DFT results

orthorhombic V<sub>6</sub>YGe<sub>6</sub> (space group No. 71) was studied in DFT (r2SCAN), where its electric field gradient V<sub>zz</sub> at Y equals -2.84 ×10²¹ V/m² and its electric field gradient asymmetry η at the yttrium nucleus equals 0.42.
Within DFT (r2SCAN), triclinic RaAs<sub>2</sub>F<sub>12</sub> (space group No. 1) is found to have a r2SCAN band gap before spin-orbit correction of 6.42 eV.